DD-PBE0 on HSE06 geometries run on bixbyite indium oxide, O-site N paired with In-site Mg (N(O)–Mg(In)), charge +1, spin 1/2, on the In site with 6 O at a mean 2.19 Å, about C1 symmetry, nucleus: Mg with 5 O at 2.02 to 2.12 Å and 1 N at 2.34 Å, part of the defect, 2.34 Å from the atom with the most spin finished: quadrupole coupling eQVzz/h of ²⁵Mg = 11.1 MHz, net spin on the atom (in its Voronoi cell) = 0.011 electrons
PBEsol on HSE06 geometries run on periclase (magnesium oxide), Mg-site Na paired with Mg-site Na (Na(Mg)–Na(Mg)), charge -1, spin 1/2, about C2v symmetry, nucleus: Mg with 6 O at 2.07 to 2.19 Å, 2.19 Å from the atom with the most spin, mean of 2 alike (remark: HSE06, which gave the structure, may spread the hole too far) finished: quadrupole coupling eQVzz/h of ²⁵Mg = 2.22 MHz, net spin on the atom (in its Voronoi cell) = -0.002 electrons